Simulation summary

hexagonal gallium(III) nitride, germanium on the nitrogen site, charge +1, spin 1, about C3v symmetry, nucleus: Ga with 4 N at 1.94 to 1.96 Å, 3.75 Å from the atom with the most spin, mean of 3 alike
functional: PBEsol on HSE06 geometries
remark: the isotropic part lacks core polarization
isotropic hf interaction constant a of ⁶⁹Ga: -8.07 MHz
⁶⁹Ga anisotropic hyperfine parameter b (A∥ = a + 2b): 0.27 MHz

β-Ga2O3 (C2/m), C on O's site next to F on O's site, charge 0, spin 1/2, on the O site with 3 Ga at a mean 1.91 Å and the O site with 3 Ga at a mean 1.87 Å, about C1 symmetry, nucleus: Ga with 3 O at 1.87 to 1.91 Å and 1 C at 1.89 Å, 1.89 Å from the atom with the most spin
functional: DD-PBE0 on HSE06 geometries
remark: this charge is never the stable one; the isotropic part lacks core polarization
isotropic hf interaction constant a of ⁶⁹Ga: -181 MHz
⁶⁹Ga anisotropic hyperfine parameter b (A∥ = a + 2b): 6.44 MHz